Task: estimate the collision theory for hard spheres 5 Å across result for MoCl5 + SiCl2 → Mo(SiCl3)Cl4 (insertion, gas phase) (remark: not checked against measurements; no saddle was found, and the real rate may be far lower; may be far slower at low pressure).
Answer: log10 of an upper bound on the rate constant in cm³ molecule⁻¹ s⁻¹ (100 °C, high-pressure limit) -9.6, log10 of an upper bound on the rate constant in cm³ molecule⁻¹ s⁻¹ (200 °C, high-pressure limit) -9.5, log10 of an upper bound on the rate constant in cm³ molecule⁻¹ s⁻¹ (300 °C, high-pressure limit) -9.5 and log10 of an upper bound on the rate constant in cm³ molecule⁻¹ s⁻¹ (400 °C, high-pressure limit) -9.5

Q: What does collision-limit rate theory on ωB97M-V//ωB97X-D3(BJ) give for the gas-phase formation of Nb(CH3)4Cl and Al(CH3)2Cl from Nb(CH3)3Cl2 and Al(CH3)3 via ligand exchange (remark: not checked against measurements; no saddle was found, and the real rate may be far lower; a second search found a slower path, over a saddle)?
A: The log10 of an upper bound on the rate constant in cm³ molecule⁻¹ s⁻¹ (100 °C, high-pressure limit) is -11.5, the log10 of an upper bound on the rate constant in cm³ molecule⁻¹ s⁻¹ (200 °C, high-pressure limit) is -11.0, the log10 of an upper bound on the rate constant in cm³ molecule⁻¹ s⁻¹ (300 °C, high-pressure limit) is -10.6 and the log10 of an upper bound on the rate constant in cm³ molecule⁻¹ s⁻¹ (400 °C, high-pressure limit) is -10.4.

Task: estimate the collision theory for hard spheres 5 Å across result for the gas-phase oxidative addition Rh(EtCp) + HCl → RhH(EtCp)Cl (remark: not checked against measurements; no saddle was found, and the real rate may be far lower; one step's saddle wasn't found in DFT; needs a change of spin, so may be far slower; may be far slower at low pressure).
Answer: log10 of an upper bound on the rate constant in cm³ molecule⁻¹ s⁻¹ (100 °C, singlet path, high-pressure limit) -9.4, log10 of an upper bound on the rate constant in cm³ molecule⁻¹ s⁻¹ (200 °C, singlet path, high-pressure limit) -9.3, log10 of an upper bound on the rate constant in cm³ molecule⁻¹ s⁻¹ (300 °C, singlet path, high-pressure limit) -9.3 and log10 of an upper bound on the rate constant in cm³ molecule⁻¹ s⁻¹ (400 °C, singlet path, high-pressure limit) -9.3

Task: estimate the collision theory for hard spheres 5 Å across result for MoO2Cl2 + SiCl2 → MoO2(SiCl3)Cl (insertion, gas phase) (remark: not checked against measurements; no saddle was found, and the real rate may be far lower; may be far slower at low pressure).
Answer: log10 of an upper bound on the rate constant in cm³ molecule⁻¹ s⁻¹ (100 °C, high-pressure limit) -9.6, log10 of an upper bound on the rate constant in cm³ molecule⁻¹ s⁻¹ (200 °C, high-pressure limit) -9.5, log10 of an upper bound on the rate constant in cm³ molecule⁻¹ s⁻¹ (300 °C, high-pressure limit) -9.5 and log10 of an upper bound on the rate constant in cm³ molecule⁻¹ s⁻¹ (400 °C, high-pressure limit) -9.4

Q: What does collision theory for hard spheres 5 Å across give for the gas-phase conversion of the N,N'-dimethylacetamidinate complex Rh(Me-amd)(CO) to RhH(Me-amd)(SiH3)(CO) by oxidative addition of SiH4 (Me-amd: N,N'-dimethylacetamidinate) (remark: not checked against measurements; no saddle was found, and the real rate may be far lower; may be far slower at low pressure)?
A: The log10 of an upper bound on the rate constant in cm³ molecule⁻¹ s⁻¹ (100 °C, high-pressure limit) is -9.4, the log10 of an upper bound on the rate constant in cm³ molecule⁻¹ s⁻¹ (200 °C, high-pressure limit) is -9.3, the log10 of an upper bound on the rate constant in cm³ molecule⁻¹ s⁻¹ (300 °C, high-pressure limit) is -9.3 and the log10 of an upper bound on the rate constant in cm³ molecule⁻¹ s⁻¹ (400 °C, high-pressure limit) is -9.3.

Q: What does collision-limit rate theory on PBE0-D3(BJ)//ωB97X-D3(BJ) give for the reaction CpNi(C3H5)(g) + AlH(CH3)2(g) → CpNiH(g) + Al(CH2CHCH2)(CH3)2(g) (remark: not checked against measurements; no saddle was found, and the real rate may be far lower; needs a change of spin, so may be far slower)?
A: The log10 of an upper bound on the rate constant in cm³ molecule⁻¹ s⁻¹ (100 °C, triplet path, high-pressure limit) is -17.9, the log10 of an upper bound on the rate constant in cm³ molecule⁻¹ s⁻¹ (200 °C, triplet path, high-pressure limit) is -15.7, the log10 of an upper bound on the rate constant in cm³ molecule⁻¹ s⁻¹ (300 °C, triplet path, high-pressure limit) is -14.2 and the log10 of an upper bound on the rate constant in cm³ molecule⁻¹ s⁻¹ (400 °C, triplet path, high-pressure limit) is -13.1.

Q: What does collision-limit rate theory on ωB97M-V//ωB97X-D3(BJ) give for the homogeneous gas-phase ligand metathesis InCl3 + SiH3N(CH3)2 → In(N(CH3)2)Cl2 + SiH3Cl (remark: not checked against measurements; no saddle was found, and the real rate may be far lower; the pair may be trapped as a complex)?
A: The log10 of an upper bound on the rate constant in cm³ molecule⁻¹ s⁻¹ (100 °C, high-pressure limit) is -16.5, the log10 of an upper bound on the rate constant in cm³ molecule⁻¹ s⁻¹ (200 °C, high-pressure limit) is -15.1, the log10 of an upper bound on the rate constant in cm³ molecule⁻¹ s⁻¹ (300 °C, high-pressure limit) is -14.2 and the log10 of an upper bound on the rate constant in cm³ molecule⁻¹ s⁻¹ (400 °C, high-pressure limit) is -13.5.

Q: What does collision theory for hard spheres 5 Å across give for the bimolecular gas-phase abstraction step SiCl3 + TaCl5 → SiCl4 + TaCl4 (remark: not checked against measurements; no saddle was found, and the real rate may be far lower)?
A: The log10 of an upper bound on the rate constant in cm³ molecule⁻¹ s⁻¹ (100 °C, high-pressure limit) is -9.7, the log10 of an upper bound on the rate constant in cm³ molecule⁻¹ s⁻¹ (200 °C, high-pressure limit) is -9.6, the log10 of an upper bound on the rate constant in cm³ molecule⁻¹ s⁻¹ (300 °C, high-pressure limit) is -9.6 and the log10 of an upper bound on the rate constant in cm³ molecule⁻¹ s⁻¹ (400 °C, high-pressure limit) is -9.5.